DFT results

* Y3BiSe4 (Pm-3m): MACE-MPA-0 (machine-learned potential) isotropic shear modulus μ (Hill approximation) 13.54 GPa, polycrystalline Young's modulus (Hill) 38.12 GPa, highest Γ-point phonon frequency of the simulation cell 164.4 cm⁻¹
* Li3AgH4F8 (R-3m): GGA-PBEsol isotropic shear modulus μ (Hill approximation) 14.78 GPa, polycrystalline Young's modulus (Hill) 40.13 GPa, elastic constant C11 62.71 GPa, elastic constant C12 28.70 GPa, elastic constant C13 32.30 GPa, elastic constant C33 133.9 GPa
* TiVSi4 (P21/m): PET-OMat-S (machine-learned potential) isotropic shear modulus μ (Hill approximation) 85.35 GPa, polycrystalline Young's modulus (Hill) 213.0 GPa, ν (Hill average) 0.248, longitudinal acoustic velocity (polycrystalline average) 7.731 km s⁻¹, shear sound speed (polycrystalline) 4.476 km s⁻¹, ΘD (elastic) 617.9 K
* V12FeCoNi2 (Fm-3): PET-OMat-S (machine-learned potential) isotropic shear modulus μ (Hill approximation) 90.30 GPa, polycrystalline Young's modulus (Hill) 233.9 GPa, highest Γ-point phonon frequency of the simulation cell 346.2 cm⁻¹, ΔH_mix relative to V6CoNi (Pm-3) and V6FeNi (Pm-3) -1.195 meV atom⁻¹, ν (Hill average) 0.295, longitudinal acoustic velocity (polycrystalline average) 6.692 km s⁻¹
* Bi2Sb2Se3Te3 (Cm): PET-OMat-S (machine-learned potential) isotropic shear modulus μ (Hill approximation) 9.13 GPa, polycrystalline Young's modulus (Hill) 22.55 GPa, ν (Hill average) 0.235, longitudinal acoustic velocity (polycrystalline average) 2.037 km s⁻¹, shear sound speed (polycrystalline) 1.199 km s⁻¹, ΘD (elastic) 122.7 K
* LaYRh6B2 (P4/mmm): SevenNet-l3i5 (machine-learned potential) isotropic shear modulus μ (Hill approximation) 37.91 GPa, polycrystalline Young's modulus (Hill) 106.0 GPa, elastic constant C11 251.4 GPa, elastic constant C12 131.7 GPa, elastic constant C13 135.2 GPa, elastic constant C33 254.1 GPa
* ordered In0.8Ga0.2As0.2P0.2Sb0.6 (Cm): PET-OMAD-S (machine-learned potential) isotropic shear modulus μ (Hill approximation) 21.98 GPa, polycrystalline Young's modulus (Hill) 57.28 GPa, highest Γ-point phonon frequency of the simulation cell 319.9 cm⁻¹, ΔH_mix relative to In4GaAs2Sb3 (Cm) and In4GaP2Sb3 (Cm) -0.284 meV atom⁻¹, ν (Hill average) 0.303, hardness (Vickers, empirical estimate) 3.319 GPa
* Sc4InB2N7 (Cm): PET-OMAD-S (machine-learned potential) isotropic shear modulus μ (Hill approximation) 68.93 GPa, polycrystalline Young's modulus (Hill) 176.6 GPa, highest Γ-point phonon frequency of the simulation cell 1344 cm⁻¹